Computed values

- monoclinic Ca4H5(NH)(NH2) (No. 8): DD-r2SCANH excess of the least direct gap over the band gap by DD-r2SCANH 1.55 eV